{"formula": "Tl2ScRbCl6", "sg": "R3, #146", "case": "Co_Tl (site 1 of 2), on 1 of 6 sublattice sites", "xc": "r2SCAN meta-GGA", "⟨d⟩ from the doped site to its 6 NNs [Å]": 3.029, "volumetric strain based on volume per atom [%]": -4.758}
{"formula": "Cu2BaO2", "sg": "I41/amd, #141", "case": "Ti_Ba, 10% Ti-doped", "xc": "r2SCAN meta-GGA", "⟨d⟩ from the doped site to its 6 NNs [Å]": 2.107, "volumetric strain based on volume per atom [%]": -3.368}
{"formula": "MnLaCsCl6", "sg": "P312, #149", "case": "Sb_Mn, on 1 of 6 sublattice sites", "xc": "r2SCAN meta-GGA", "⟨d⟩ from the doped site to its 6 NNs [Å]": 2.852, "volumetric strain based on volume per atom [%]": -3.086}
{"formula": "Bi2KSbO6", "sg": "R3, #146", "case": "As_Sb, on 1 of 4 sublattice sites", "xc": "HSE06 hybrid DFT", "⟨d⟩ from the doped site to its 6 NNs [Å]": 1.869}
{"formula": "Ni2SiO4", "sg": "Fd-3m", "case": "Pt substituting for Ni, 1 in 8", "xc": "HSE06 hybrid DFT", "⟨d⟩ from the doped site to its 6 NNs [Å]": 2.221, "volumetric strain based on volume per atom [%]": 3.707}
{"formula": "NiIrRa2O6", "sg": "Fm-3m, #225", "case": "Cu_Ni, on 1 of 4 sublattice sites", "xc": "r2SCAN meta-GGA", "remark": "doubtful: the cell's symmetry or starting geometry may have kept it from a lower structure", "⟨d⟩ from the doped site to its 6 NNs [Å]": 2.132}
{"formula": "Mo2CrCN2", "sg": "P-6m2, #187", "case": "Se_N, on 1 of 8 sublattice sites", "xc": "r2SCAN meta-GGA", "⟨d⟩ from the doped site to its 6 NNs [Å]": 2.410}
{"formula": "V2Zr3C5", "sg": "C2/m, #12", "case": "Ge_C (next to 3 V and 3 Zr), on 1 of 15 sublattice sites", "xc": "r2SCAN meta-GGA", "remark": "doubtful: the result may have an error that comes from the set-up or the analysis", "⟨d⟩ from the doped site to its 6 NNs [Å]": 2.488}
{"formula": "ordered Ag2Se0.25Te0.75", "sg": "P1, #1", "case": "Br_Te (site 1 of 3), on 1 of 6 sublattice sites", "xc": "r2SCAN meta-GGA", "⟨d⟩ from the doped site to its 6 NNs [Å]": 3.043, "volumetric strain based on volume per atom [%]": -3.177}
{"formula": "HgCa2I4", "sg": "R-3m, #166", "case": "Zn_Hg, on 1 of 4 sublattice sites", "xc": "rVV10", "⟨d⟩ from the doped site to its 6 NNs [Å]": 3.620, "volumetric strain based on volume per atom [%]": 1.378}
{"formula": "ordered Mg0.75Zn0.25O", "sg": "R3m, #160", "case": "Ag_Mg (site 2 of 6), 16.7% Ag-doped", "xc": "r2SCAN meta-GGA", "remark": "doubtful: the result may have an error that comes from the set-up or the analysis", "⟨d⟩ from the doped site to its 6 NNs [Å]": 2.433}
{"formula": "tetragonal strontium hafnium oxide", "sg": "I4/mcm, #140", "case": "Ta_Hf, 25% Ta-doped", "xc": "r2SCAN meta-GGA", "remark": "doubtful", "⟨d⟩ from the doped site to its 6 NNs [Å]": 2.018}
{"formula": "Ti2MoC2Si", "sg": "P3m1", "case": "Ga substituting for Si (6-fold site), 1 in 8", "xc": "r2SCAN meta-GGA", "remark": "doubtful: the cells may differ in a second way, such as a distortion that only some of them made, so their differences needn't come from the stated change", "⟨d⟩ from the doped site to its 6 NNs [Å]": 2.716}
{"formula": "Nb2CSe2", "sg": "P-3m1, #164", "case": "N_C, 25% N-doped", "xc": "r2SCAN+D3(BJ)", "remark": "doubtful: a reported test of magnetic order or of stability may not show what is said of it", "⟨d⟩ from the doped site to its 6 NNs [Å]": 2.280}
{"formula": "ordered PbS0.625Se0.375", "sg": "P1, #1", "case": "In_Pb (site 3 of 8), on 1 of 16 sublattice sites", "xc": "GGA-PBEsol", "remark": "doubtful: the k-mesh, or the interpolation on it, may be too coarse", "⟨d⟩ from the doped site to its 6 NNs [Å]": 2.756}
{"formula": "NbTi4HfN6", "sg": "P4mm, #99", "case": "Pb_Hf, on 1 of 4 sublattice sites", "xc": "r2SCAN meta-GGA", "⟨d⟩ from the doped site to its 6 NNs [Å]": 2.701, "volumetric strain based on volume per atom [%]": 8.315}